Simulation summary

With r2SCAN, we obtain for LaY2In [Immm] a states at the Fermi level of 1.13 per eV per atom.

With r2SCAN, we obtain for Fe3Pd12Ag [P4/mmm] a states at the Fermi level of 0.68 per eV per atom.

Calculations on SrNi2Si2 [Cmcm] with r2SCAN yield a states at the Fermi level of 0.35 per eV per atom.

Calculations on ScIn2 [I41/amd] with r2SCAN yield a states at the Fermi level of 0.56 per eV per atom.